Calculated properties

DFT-LDA predicts that ordered GaTa0.5Nb0.5O4 [No. 119] has a formation energy per atom of -2.69 eV/atom.
DFT-LDA gives half-Heusler LiAlGe a formation energy per atom of -0.34 eV/atom.
DFT (PBE) gives ordered Sr0.5Ca0.5NbO3 [No. 123] a formation energy per atom of -2.81 eV/atom.
SevenNet-l3i5 (machine-learned potential) gives SiC [P3m1] a formation energy per atom of 0.45 eV/atom. Experiment gives SiC (phase not stated) a formation enthalpy of -65.3 kJ/mol (298 K).